* one Ge adatom on a diamond(111) surface whose top C atoms each carry one H: r2SCAN+rVV10 distance to the nearest H atom (at the easiest hop's saddle) 2.42 Å, height above the clean surface's outermost atom (at the easiest hop's saddle) 2.05 Å, Bader charge (at the easiest hop's saddle) -0.04 e, magnitude of its Hirshfeld spin moment (at the easiest hop's saddle) 1.74 μB